Crystal, Symmetry, Case, Functional, Result
β-Li2SO4, P21/c, -, DFT-r2SCAN, shortest S–neighbor distance in the first coordination shell 1.478 Å; d_max from S to its first coordination shell 1.483 Å
cobalt nickel silicide CoNiSi4, P4/mmm, P = 1.5 GPa, revPBE, DOS within ~0.2 eV of E_F 0.181 states/eV per atom